## surface-fluorinated wurtzite ZnO(10$\bar{1}$0), θ(F) = 11.9 nm⁻², ligand transfer F* + Sn(CH3)4 → CH3* + SnF(CH3)3, which hands CH3 to a top Zn atom (originally bonded to 4 F and 1 O), 1.34 nm² slab cell
r2SCAN+rVV10 results
remark: the surface is metastable, as it has a lower form
C-Zn separation at the saddle point (bond formed in the reaction): 2.04 Å
Sn-F separation at the saddle point (bond formed in the reaction): 2.36 Å
tin-carbon distance in the transition-state geometry, for the bond that breaks: 2.77 Å
fluorine-zinc distance in the transition-state geometry, for the bond that breaks: 2.23 Å
lower bound on the imaginary-mode wavenumber of the transition state: 80 1/cm